Calculated properties

formula & space group & functional & result \\
\hline
TaW$_5$ & C2/m & DFT (r2SCAN) & N(E$_F$) 0.34 per eV per atom \\
CdBiSb & C2/m & r2SCAN+rVV10 & lightness in the CIE L*a*b* color space 92; redness (a*) 0.00; CIELAB yellow-blue coordinate b* 3; CIELAB chroma 3 \\